First-principles data

ωB97M-V//ωB97X-D3(BJ) run on gas-phase protolysis Rh(MeCp)(chd) + HBr → Rh(chd)Br + MeCpH, MeCpH: 1-methylcyclopentadiene, chd: 1,3-cyclohexadiene (remark: this method missed its lab check on activation energies; the saddle lies below the separated products; a lower saddle may exist) finished: enthalpic barrier at 298 K from infinitely separated reactants along the singlet reaction path = 65.3 kJ/mol
PW6B95-D3(BJ)//ωB97X-D3(BJ) run on formation of Ir(CH2CHCH2)(C2H5)I(CO)2 from Ir(CH2CHCH2)(CO)2 and CH3CH2I by gas-phase oxidative addition (remark: the same calculation in ωB97M-V missed its lab check on activation energies; backside and radical paths weren't searched) finished: enthalpic barrier at 298 K from infinitely separated reactants along the singlet reaction path = 133.4 kJ/mol
ωB97M-V//ωB97X-D3(BJ) run on SiH3OCH3 + H2 → SiH4 + CH3OH (gas-phase protonolysis) (remark: this method missed its lab check on activation energies) finished: enthalpic barrier at 298 K from infinitely separated reactants along the singlet reaction path = 211.4 kJ/mol
ωB97M-V//ωB97X-D3(BJ) run on SiHClF2 + HF → SiHF3 + HCl (gas-phase protonolysis) (remark: this method missed its lab check on activation energies) finished: enthalpic barrier at 298 K from infinitely separated reactants along the singlet reaction path = 94.3 kJ/mol
PBE0-D3(BJ)//ωB97X-D3(BJ) run on ZrCl4 + CH3C(O)OH → Zr(CH3C(O)O)Cl3 + HCl (protonolysis, gas phase) (remark: the same calculation in ωB97M-V missed its lab check on activation energies) finished: enthalpic barrier at 298 K from infinitely separated reactants along the singlet reaction path = -0.6 kJ/mol
PBE0-D3(BJ)//ωB97X-D3(BJ) run on bimolecular gas-phase exchange TiF4 + BBr3 → TiBrF3 + BBr2F (remark: not checked against measurements) finished: enthalpic barrier at 298 K from infinitely separated reactants along the singlet reaction path = 19.9 kJ/mol
r2SCAN-D4//ωB97X-D3(BJ) run on Ta(OH)F4 + H2O → Ta(OH)2F3 + HF (gas-phase protonolysis) (remark: the same calculation in ωB97M-V missed its lab check on activation energies; the saddle lies below the separated products) finished: enthalpic barrier at 298 K from infinitely separated reactants along the singlet reaction path = 8.1 kJ/mol
r2SCAN-D4//ωB97X-D3(BJ) run on gas-phase ligand exchange Cu(iPr-amd) + SiH(CH3)3 → CuH + Si(CH3)3(N(C(CH3)(NCH(CH3)2))(CH(CH3)2)), iPr-amd: N,N'-diisopropylacetamidinate (remark: not checked against measurements; the saddle lies below the separated products) finished: enthalpic barrier at 298 K from infinitely separated reactants along the singlet reaction path = -19.5 kJ/mol
r2SCAN-D4//ωB97X-D3(BJ) run on gas-phase abstraction Ru(EtCp)2 + F → Ru(cyclo[C(CHCH3)CHCHCHCH])(EtCp) + HF (remark: the same calculation in ωB97M-V missed its lab check on activation energies) finished: ΔH‡ (298 K, doublet path, vs. separated reactants) = -171.4 kJ/mol
PBE0-D3(BJ)//ωB97X-D3(BJ) run on SiH(CH3)3 + PH3 → CH3Si(CH3)2PH2 + H2 (gas-phase protonolysis) (remark: the same calculation in ωB97M-V missed its lab check on activation energies) finished: enthalpic barrier at 298 K from infinitely separated reactants along the singlet reaction path = 224.7 kJ/mol